Within r2SCAN+rVV10, (Zn, Nb)-codoped w-GaN with Zn on 33.3% and Nb on 16.7% of cation sites (relaxed lattice parameters and positions (zero stress), one Ga₂₄Zn₁₆Nb₈N₄₈ SQS, no configurational averaging) (remark: not checked against measurements) is found to have a kt² of 5.9 %.
polar orthorhombic (Pca21) HfO2 with Ce on 6.25% of the cation sites ((001) film at -3% biaxial strain, one quasi-random Hf30Ce2O64 cell, uniform polarization reversal through the tetragonal structure) was studied in r2SCAN+rVV10, where its transition-state cell volume normalized per cation site equals 32.23 Å³ and its computed band-gap energy (at the transition state) equals 2.70 eV.
A Ga atom (bonded to 4 O; 2.92 Å from the defect) at interstitial H (charge -1; as H on metal; nearest metals In at 1.8 Å, In at 2.1 Å, Ga at 2.9 Å, In at 3.0 Å and Ga at 3.4 Å) in In-Ga-Zn oxide (amorphous, 2:3:1 metal atomic ratio) was studied in r2SCAN meta-GGA (remark: such values missed their lab check; a learned potential made the glass; usually not the lowest form at this charge), where its C_Q (e²qQ/h) of ⁷¹Ga equals 12.3 MHz and its asymmetry parameter η of the electric field gradient tensor equals 0.87.
Within r2SCAN meta-GGA, W on In's site in InGaZnO4 [P2/m] (with its cations ordered, on the In site with 6 O neighbours at a mean 2.19 Å, net spin 1 μB at charge +2 and 2 μB at charge +1) (remark: one charge would lose its carrier to a band; such energies were too low in their lab check) is found to have a vertical defect-to-conduction-band transition energy, initial charge +1 of 0.81 eV and a vertical transition energy for radiative hole capture, initial charge state +1 of 0.98 eV.
Within DD-PBE0 on HSE06 geometries, a monovacancy next to interstitial H in diamond (carbon) (charge 0, spin 3/2, about C3v symmetry, nucleus: C with 4 C at 1.49 to 1.55 Å, 1.49 Å from the atom with the most spin, mean of 3 alike) (remark: a state with opposed spins is lower; not HSE06's ground state) is found to have an A_iso(¹³C) of -6.85 MHz, a b(¹³C) (where A∥ = a + 2b) of 1.02 MHz and a ∫(ρ↑ − ρ↓) dV over the atom's Voronoi cell of 0.007 electrons.
Within r2SCAN+rVV10, S/Cu(111) with 1.5 S atoms nm⁻² adsorbed on the originally clean surface (A = 0.66 nm² per surface cell) (remark: this method missed its lab check on level shifts) is found to have a φ of 5.23 eV and a work function change relative to the unmodified surface of 0.29 eV.
An In atom (with a share of the trapped electrons; neighbours O at 2.10, 2.15, 2.18 and 2.33 Å; nearest metal In at 3.04 Å; 5.82 Å from the defect) at interstitial H (charge -1; as a hydroxyl; nearest metals Ga at 2.4 Å, In at 2.6 Å, In at 2.7 Å, In at 2.8 Å and In at 3.2 Å) in amorphous In-Ga-Zn oxide (In:Ga:Zn = 4:1:1) was studied in r2SCAN meta-GGA (remark: such values missed their lab check, which had only other elements; a learned potential made the glass; metals trap two of the electrons, and in HSE06 such forms are almost never as stable as charge +1; includes a lasting rearrangement of the glass), where its quadrupole coupling constant C_Q of ¹¹⁵In equals 277 MHz and its asymmetry parameter η of the electric field gradient tensor equals 0.26.
Within PBE0-D3(BJ) on r2SCAN+rVV10 geometries, the reaction Si-N + NH3 → Si-NH2 + H-N of one molecule with one Si-N bond in silicon-rich amorphous SiN:H network in which H makes up 13% of the atoms (Si₅₂N₅₆H₁₆ cell) (at one 1.83 Å bond picked for a low product, with the attacked Si bonded to 3 N and 1 Si, and the leaving N to 3 Si at angles of 114° and 125° to the bond) (remark: the same calculation in r2SCAN+rVV10 missed its lab check on reaction energies; the glass is a bond-switching model) is found to have a reaction energy ΔE referenced to the isolated molecule and the bare glass, negative if favorable of -1.00 eV.
Within transition-state theory on ωB97M-V//r2SCAN+rVV10, the reaction [C2H3O2]* + HfI4 → I* + [C2H3O2]HfI3 at a full inhibitor layer of acetic acid (bound by AcOH + OH* → C2H3O2* + H2O; 3.4 per nm²), less one molecule per cell, on amorphous SiO₂ with 4.1 OH/nm² (in-plane cell area 1.45 nm², pressure of the gas 10 Pa) (remark: not checked against measurements; one patch of a glass that a learned potential made; the slab has a lower form; with estimated vibrations) is found to have a log10(k/s⁻¹) from the adsorbed state at 250 °C of -3.5.
TiI4 adsorbed on amorphous Si3N4 with 4.3 NH2 and 4.3 NH per nm² (1.16 nm² cell) was studied in r2SCAN+rVV10 (remark: not checked against measurements; one patch of a glass that a learned potential made; the slab has a lower form), where its adsorption energy of the intact molecule, negative when bound equals -1.28 eV.
Within optB88-vdW//r2SCAN+rVV10, an inhibitor layer of CF3C2H4SH (bound by CF3C2H4SH → C3H4SF3* + ½ H2) on bare W(110) surface (slab cell with a surface area of 1.48 nm²) (remark: r2SCAN+rVV10 missed its lab check on layers' densities and losses; its electronic state is in doubt) is found to have a reaction energy per additional molecule on increasing the coverage from 0 to 0.7 nm⁻² of -2.40 eV, a reaction energy per additional molecule on increasing the coverage from 0.7 to 1.3 nm⁻² of -2.45 eV, a reaction energy per additional molecule on increasing the coverage from 1.3 to 2 nm⁻² of -2.62 eV, a reaction energy per additional molecule on increasing the coverage from 2 to 2.7 nm⁻² of -2.62 eV, a reaction energy per additional molecule on increasing the coverage from 2.7 to 3.4 nm⁻² of -2.65 eV and a reaction energy per additional molecule on increasing the coverage from 3.4 to 4 nm⁻² of -2.65 eV.
the aqueous conversion of [Zn(C2H3O2)(H2O)5]⁺ (octahedral, singlet, ligand bound by 1 carboxyl O) to [Zn(C2H3O2)(H2O)4]⁺ (octahedral, singlet, ligand bound by 2 carboxyl O) (balanced by liquid water; ligand, in any protonation state: acetate) was studied in PBE0-D3(BJ)/SMD//B3LYP-D4 with no outer waters (remark: not checked against measurements), where its standard Gibbs energy difference (products − reactants) at 25 °C equals 4.3 kJ mol⁻¹.
Within DD-PBE0, oxygen vacancy in amorphous gallium–zinc oxide (Ga:Zn atomic ratio 2:1) (168-atom supercell, sample 1, E_F at the CBM, referenced to ½O₂) (remark: a learned potential made the glass; not checked against measurements) is found to have an E_f at the most stable site (q = +2) of 4.32 eV and an E_f at the most stable site (q = 0) of 2.87 eV.
the aqueous-phase reaction between NH₃ and Si(OH)₂(GeH₃)₂ forming Si(OH)₂(NH₂)(GeH₃) and GeH₄ (1 mol dm⁻³ in pure water, undissociated forms, no explicit solvent) was studied in PBE0-D3(BJ)/SMD//B3LYP-D4 (remark: checked against only a few measurements), where its ΔG at 25 °C equals -51.6 kJ mol⁻¹.
An In atom (neighbours O at 2.09, 2.15, 2.33 and 2.44 Å; nearest metal Ga at 2.85 Å; 3.11 Å from the defect) with the most spin in its sphere at an O vacancy holding one H (charge 0; as H on metal; the missing O was bonded to 3 Ga; nearest metals Ga at 1.7 Å, Ga at 1.9 Å, Ga at 2.2 Å, In at 3.1 Å and Ga at 3.4 Å) in amorphous indium gallium oxide with an atomic In:Ga ratio of 1:5 was studied in HSE06 on r2SCAN geometries (remark: not checked against measurements; a learned potential made the glass; this method's Ga and In couplings were 30 to 70% too small in two measured radicals; the isotropic part lacks core polarization; this form is never the stable one in HSE06), where its ¹¹⁵In isotropic hyperfine coupling constant equals 6785 MHz, its ¹¹⁵In HFCC (smallest-magnitude principal component) equals 6705 MHz, its intermediate-magnitude principal value of the ¹¹⁵In hyperfine tensor equals 6708 MHz and its A_max(¹¹⁵In) (hyperfine principal value of largest magnitude) equals 6941 MHz.
Within r2SCAN meta-GGA, an O atom (bonded to 2 In, 1 Ga and 1 Zn at 1.84 to 2.22 Å) in In-Ga-Zn oxide (amorphous, 1:1:2 metal atomic ratio) (quenched sample no. 1, free of defects) (remark: such values missed their lab check; a learned potential made the glass) is found to have an oxygen-17 quadrupolar coupling C_Q of -3.65 MHz and an asymmetry parameter η of the electric field gradient tensor of 0.19.
The reaction O-H* + InEt3 → O-InEt2* + C2H6 (first ligand exchange) on hydroxylated (010) surface of β-Ga₂O₃ with terminal and bridging OH densities of 5.8 and 5.8 nm⁻², respectively (lateral cell area of 1.37 nm²) was studied in transition-state theory on ωB97M-V//r2SCAN+rVV10 (remark: r2SCAN+rVV10 missed its lab check on barriers), where its common logarithm of the rate constant in s⁻¹ for the adsorbed reactant to cross the barrier at 100 °C equals 4.5, its common logarithm of the rate constant in s⁻¹ for the adsorbed reactant to cross the barrier at 200 °C equals 6.1, its common logarithm of the rate constant in s⁻¹ for the adsorbed reactant to cross the barrier at 300 °C equals 7.1 and its common logarithm of the rate constant in s⁻¹ for the adsorbed reactant to cross the barrier at 400 °C equals 7.9.
Within r2SCAN meta-GGA, an isolated [110] nanowire with a diameter of 1.65 nm, made of WSi₂ (tungsten disilicide) [I4/mmm, no. 139] (72 atoms/cell, cell formula W₂₄Si₄₈) (remark: magnetic here, unlike the bulk, perhaps spuriously) is found to have a mean bond-length relaxation (d_relaxed − d_ideal)/d_ideal from the ideal cut of -0.6 % and a greatest width of the nanowire between atomic centres of 15.7 angstrom.
Within transition-state theory on r2SCAN+rVV10, the reaction SiH2CH3* + H* → SiH2* + CH4(g) (elimination from an adsorbed fragment; the group's CH3 leaves with the other site's H) at neighbouring atoms of two dimers in one row (Si-SiH2CH3 and Si-H) on H/Si(001)-(2×1), H-covered everywhere but the reaction site (lateral cell area of 2.36 nm²) (remark: not checked against measurements) is found to have a log10(k/s⁻¹) at 400 °C of -8.8, a log10(k/s⁻¹) at 600 °C of -3.8, a log10(k/s⁻¹) at 800 °C of -0.8 and a log10(k/s⁻¹) at 1000 °C of 1.4.
MeSO3H adsorbed on TiN(111), with a full layer of O in the places of the next N, and H on one O in three (adsorbed as the whole molecule, 1.08 per square nanometre) was studied in r2SCAN+rVV10 (remark: an idealized termination; at best metastable, as a reacted form is lower in r2SCAN+rVV10), where its total Bader charge summed over the adsorbate atoms, net of nuclear charge equals -0.04 e and its adsorbate-induced work-function shift, Δφ equals 1.17 eV.
A neutral C atom on N's site in bare GaN(101̄0) with an in-plane strain of −3.0% (lateral cell area of 1.24 nm²) was studied in r2SCAN+rVV10, where its Bader charge of the C atom (in the top atomic layer) equals -1.25 e, its Bader charge of the C atom (in the second atomic layer) equals -1.58 e, its Bader charge of the C atom (in the third atomic layer) equals -1.53 e, its Bader charge of the C atom (in the fourth atomic layer) equals -1.59 e and its Bader charge of the C atom (in the sixth atomic layer) equals -1.53 e.
Within r2SCAN+rVV10, polar orthorhombic Hf₀.₅Zr₀.₅O₂ containing Ge on 6.25% of cation sites and uncompensated V_O on 3.12% of O sites (relaxed lattice parameters and positions (zero stress), one Hf₁₅Zr₁₅Ge₂O₆₂ SQS, no configurational averaging) (remark: not checked against measurements) is found to have an isotropic aggregate bulk modulus, (K_V + K_R)/2 of 164 GPa and a shear modulus (Voigt–Reuss–Hill average) of 99 GPa.
Within r2SCAN+rVV10, a freestanding (101)-oriented HfO₂ thin film 4 cation layers thick, cut from the ferroelectric orthorhombic Pca2_1 phase (polar axis: c, cell area: 36 Å², adsorbed H₂O: 3 per face, H⁺ moved from positive to negative face: 1) (remark: not checked against measurements) is found to have an effective CN in cation plane 1, counted from the surface toward which the polarization points of 6.2, an effective CN in cation plane 2, counted from the surface toward which the polarization points of 7.2, an effective CN in cation plane 3, counted from the surface toward which the polarization points of 6.9 and an effective CN in cation plane 4, counted from the surface toward which the polarization points of 6.5.
V₃B₄ [Immm, no. 71] (r2SCAN-relaxed structure, a < b < c) was studied in PBEsol + Boltzmann transport with a constant mean free path (remark: the same calculation in r2SCAN missed its lab check), where its apparent carrier concentration from the magnitude of the mean Hall coefficient at 295 K equals 4.39 ×10²² cm⁻³ and its μ_Hall/ℓ (T = 295 K, MFP ℓ in nm) equals 1.56 cm² V⁻¹ s⁻¹.
Within r2SCAN meta-GGA, an In atom (neighbours O at 2.15, 2.18, 2.21, 2.25, 2.25 and 2.25 Å; nearest metal Zn at 2.98 Å; 3.53 Å from the defect) at an O vacancy (charge +1; the missing O was bonded to 2 In and 2 Zn; nearest metals In at 1.8 Å, Zn at 2.0 Å, In at 2.6 Å, Zn at 3.0 Å and Zn at 3.0 Å) in amorphous indium zinc oxide with an atomic In:Zn ratio of 1:2 (remark: not checked against measurements; a learned potential made the glass; this method's Ga and In couplings were 30 to 70% too small in two measured radicals; the isotropic part lacks core polarization; this form is never the stable one in HSE06) is found to have a ¹¹⁵In isotropic hyperfine coupling constant of -35.7 MHz, a ¹¹⁵In HFCC (smallest-magnitude principal component) of -34.8 MHz, an intermediate-magnitude principal value of the ¹¹⁵In hyperfine tensor of -36.0 MHz and an A_max(¹¹⁵In) (hyperfine principal value of largest magnitude) of -36.3 MHz.
An As substitutional on Al in wurtzite aluminum nitride (charge +1, spin 1/2, about Cs symmetry, nucleus: As with 4 N at 1.92 to 2.04 Å, part of the defect, 2.04 Å from the atom with the most spin) was studied in HSE06 hybrid DFT (remark: this charge is never the stable one; the sign means little, as η is near 1), where its arsenic-75 quadrupolar coupling constant C_Q equals -13.4 MHz and its η_Q equals 0.91.
the gas-phase reaction InF3(NH2Me) → InF3 + MeNH2 was studied in a collision-limit estimate on ωB97M(2)//PBE0-D3(BJ) (remark: not checked against measurements), where its log10(k∞,max/s⁻¹) at 200 °C equals 0.4, its log10(k∞,max/s⁻¹) at 300 °C equals 3.4 and its log10(k∞,max/s⁻¹) at 400 °C equals 5.5.
one W atom on free-standing monolayer 1H-MoS2 with one S vacancy in the upper face, at 6% biaxial tension (where it lands from below) was studied in r2SCAN+rVV10, where its atoms-in-molecules (AIM) charge on W equals 0.73 e, its Hirshfeld spin moment of W equals 0.00 Bohr magnetons, its N↑ − N↓ equals 0 Bohr magnetons, its minimum W–S distance equals 2.37 angstrom and its minimum W–Mo distance equals 2.46 angstrom.
Within PBEsol on r2SCAN geometries, Ni diffusion by exchange with a vacancy in CoSi₂ (cobalt disilicide) [Fm3̄m, no. 225] (substituting for Co, as a complex with a vacant Co site) (remark: not checked against measurements; an upper bound; activation energies built on it missed their lab check) is found to have an activation energy for migration in three dimensions of 2.63 eV and a highest transition-state energy among the impurity hops, referenced to the ground-state impurity–vacancy complex of 2.41 eV.
Within r2SCAN meta-GGA, ZrO₂ in the tetragonal P42/nmc structure with Gd replacing 6.25% of the cations, charge-balanced by vacancies on 1.56% of the O sites (polar-phase (001) in-plane lattice, ε_∥ = -3%, this phase in its lowest-energy epitaxial orientation, single quasirandom Zr₃₀Gd₂O₆₃ supercell) (remark: the same calculation in r2SCAN+rVV10 missed its lab check) is found to have an energy difference from the polar Pca2_1 film, E − E_film(Pca2_1) of -30.3 meV per formula unit.
Within DFT-LDA, polar orthorhombic (space group No. 29) HfO₂ with Ce on 12.5% of cation sites, the dopants arranged to fill adjacent cation planes normal to c in turn (free of stress, Hf₂₈Ce₄O₆₄ per cell, coherent 180° polarization switching through the tetragonal (t) phase) (remark: not checked against measurements) is found to have a ferroelectric switching energy barrier of 40.8 meV per formula unit, an end-point energy difference of the switching path (final minus initial) at fixed dopant arrangement of 0.0 meV per formula unit and a P_sp (half the switching charge along c) of 50.5 μC/cm2.
A Cl substitutional on O in baddeleyite (zirconia) (minimum-energy configuration at every charge state) was studied in DD-r2SCAN (remark: not checked against measurements), where its minimum principal component of the elastic dipole tensor, charge state +1, Fermi level at the valence band maximum (positive for expansion) equals -4.2 eV, its middle of the three eigenvalues of the elastic dipole P, charge state q = +1, Fermi level pinned at the VBM, P > 0 for expansion equals 4.3 eV and its most positive principal value of the elastic dipole tensor for charge state +1, Fermi level pinned at the VBM (positive for an expansive defect) equals 22.0 eV.